With DFT-HSE06, we obtain for tetragonal SrC₂ (space group I4/mmm) ((001) in-plane biaxial strain of -4.5%) a strain normal to the (001) plane of 0.857 %. With DFT-r2SCAN, we obtain for tetragonal ZnIr₂V (space group P4/mmm) ((001) in-plane biaxial strain of -2%) a strain normal to the (001) plane of 2.930 %. Calculations on Mg2Sc2Ni (space group I4/mmm) (+1% biaxial strain in the (001) plane) with DFT-r2SCAN yield a strain normal to the (001) plane of -1.068 %. With DFT-HSE06, we obtain for Ti4Ni4In2BiSb (space group I-4) (-1.5% biaxial strain in the (001) plane) a strain normal to the (001) plane of 1.172 %.